First-principles data

Y4RuCu3 [P4/mmm, No. 123] by r2SCAN+rVV10 => volume 20.2 Å³ per atom
ZnAl2GeO6 [R3, No. 146] by PBEsol => static dielectric constant ε0 12.9